Computed values

* orthorhombic Ir2NiSi (Pnma): r2SCAN meta-GGA maximum local magnetic moment 0.52 μ_B, μ0M 0.00 T, absolute DOS spin polarization at EF 0.0 %, lowest energy among non-FM spin configurations, referenced to FM -4.9 meV per magnetic atom